Computed values

Formula	Space group	Case	Method	Remark	Calculated E<sub>g</sub>^dir [eV]
HfRe2S3Se2Te	Cm	-0.8% biaxial strain in the (001) plane	PBE0	doubtful: the step to a band edge, which was taken from another method's bands, may not hold here	2.097
CdGeI<sub>4</sub>	C2/m, No. 12	-	DFT-LDA	-	2.126